{"formula": "Rh2Ir7C", "sg": "P-3m1, trigonal", "xc": "DFT (r2SCAN)", "net magnetic moment μ [μB per atom]": 0.00}